Crystal; Case; Method; Remark; Result
cyclo[CCCH2CH2CHCHCH2CH](ads) + O(ads) → cyclo[CCCH2CH2CCHCH2CH](ads) + OH(ads) on Rh(211); -; harmonic transition-state theory on r2SCAN+rVV10//rev-vdW-DF2; "the same calculation in rev-vdW-DF2 missed its lab check on barriers; the slab's lower magnetic state isn't used"; "log10 k_fwd (s⁻¹ per site, unit coverages) at 200 °C -3.8; log10 k_fwd (s⁻¹ per site, unit coverages) at 300 °C -0.8; log10 k_fwd (s⁻¹ per site, unit coverages) at 400 °C 1.3; log10 of the reverse reaction rate per site in s⁻¹ at unit coverages and 300 °C -0.3"
hydroxylated hexagonal La2O3(0001), with 10.0 OH per nm²; "reaction O-H* + O-Hf(NMe2)3* → (O)2Hf(NMe2)2* + HNMe2 (later ligand exchange; following O-H* + Hf(NMe2)4 → O-Hf(NMe2)3* + HNMe2; the grafted Hf is bonded to one O and two OH of the surface), 1.20 nm² cell"; ωB97M-V//r2SCAN+rVV10; not checked against measurements; "energy change of reaction, final state = separated products 0.33 eV; ΔE_rxn (adsorbed products, before desorption) -0.46 eV; E_des of the gaseous product 0.79 eV"
the gas-phase dissociation Li(dmae) → Li + dmae; dmae: 2-dimethylaminoethoxo; B2GP-PLYP-D3(BJ)//ωB97X-D3(BJ); not checked against measurements; bond cleavage energy at 0 K 4.33 eV
α-Al2O3; Bi substitutional on Al, neutral, 1e20 defects/cm³, averaged over directions; PBEsol (partly with r2SCAN force constants) + T-matrix and Boltzmann transport; "the same calculation in r2SCAN missed its lab check; may not be converged in the phonon mesh"; "lattice thermal conductivity κ_L at 200 K 33.3 W/mK; lattice thermal conductivity κ_L at 400 K 17.9 W/mK; lattice thermal conductivity κ_L at 600 K 12.7 W/mK"